Simulation summary

crystal; case; method; remark; harmonic frequency [cm⁻¹]
α-cristobalite SiO₂(101) surface with 4.9 single silanol groups per nm²; band of the O-H stretch of OH bonded to Ga and Si (one mode per cell) at the reacting site after the step Ga-O-H* + HfCl4 → Ga-O-HfCl3* + HCl (earlier: GaMe3 binds at O-H and loses Me as CH4, then H2O replaces the grafted group's Me with OH, releasing CH4 (twice)), cell area 1.6 nm²; PBEsol; "such values missed their lab check in r2SCAN+rVV10; another conformer than in r2SCAN+rVV10; the product may have lower forms"; 3605